Computed values

We ran r²SCAN+rVV10 on Sc2SnGeSb2Te8 (Pm) and found that its mean distance from Sn to its 6 nearest neighbours is 3.108 Å and its mean distance from Ge to its 6 nearest neighbours is 3.037 Å.
We ran DFT-PBEsol on Sn3SiO8 (Immm) and found that its mean distance from Sn to its 6 nearest neighbours is 2.059 Å.
When ZrSn3S8 (Cm) is calculated with r²SCAN+D3(BJ), the mean distance from Sn to its 6 nearest neighbours is 2.570 Å and the mean distance from Zr to its 6 nearest neighbours is 2.574 Å.
We ran DFT-HSE06 on Ca4SnGeTe6 (C2/m) and found that its mean distance from Sn to its 6 nearest neighbours is 3.194 Å and its mean distance from Ge to its 6 nearest neighbours is 3.075 Å.
When Mg2Zn2SnSiO8 (C2/m) is calculated with DFT-r2SCAN, the mean distance from Sn to its 6 nearest neighbours is 2.063 Å and the mean distance from Si to its 6 nearest neighbours is 1.847 Å.
We ran DFT-r2SCAN on Ge2SnSiO8 (P-1) and found that its mean distance from Sn to its 6 nearest neighbours is 2.027 Å.
We ran r²SCAN+rVV10 on SnMoPtSe6 (Cm) and found that its mean distance from Sn to its 6 nearest neighbours is 2.754 Å and its mean distance from Mo to its 6 nearest neighbours is 2.564 Å.
When TiSnPtS4Se2 (Cm) is calculated with HSE06+D3, the mean distance from Sn to its 6 nearest neighbours is 2.596 Å and the mean distance from Ti to its 6 nearest neighbours is 2.482 Å.